{"compound": "interstitial Mn in organosilicate glass (SiCOH) with a methyl-to-Si ratio of 1", "system": "charge state +1, averaged over cells", "method": "r2SCAN", "remark": "the glass is a bond-switching model", "atoms-in-molecules charge of Mn in the pre-migration state [e]": 0.90, "total magnetisation at the starting point of the migration path [Bohr magnetons]": 6, "closest-atom distance from Mn at the starting site for migration [angstrom]": 2.23, "initial-state strain energy of the glass matrix for migration [eV]": 0.67}
{"compound": "AlSc", "space_group": "#221", "system": "Mn dopant on an Al site", "method": "r2SCAN", "Mn Bader charge [e]": -0.89, "μ(Mn) [Bohr magnetons]": 3.84, "defect relaxation volume [Å^3]": 2.1, "d_min(Mn-Sc) [angstrom]": 2.92, "d_min(Mn-Al) [angstrom]": 3.32}
{"compound": "Mn atom dissolved interstitially in amorphous HfSiO4", "system": "q = 0, average of the lowest-energy sites of the cells", "method": "r2SCAN", "remark": "a learned potential made the glass", "q_Bader(Mn) [e]": 1.45, "total spin moment of the cell [Bohr magnetons]": 5}
{"compound": "Al2Cu", "space_group": "#140", "system": "Mn-F pair (Mn on Cu's site and interstitial F), θ phase, supercell of 96 sites, pair separation 4.24 Å, no common host neighbour, F coordinated by 2 Al", "method": "r2SCAN", "remark": "leaves out electrons at density maxima between the atoms", "Mn Bader charge [e]": -1.94, "F Bader charge [e]": -1.02}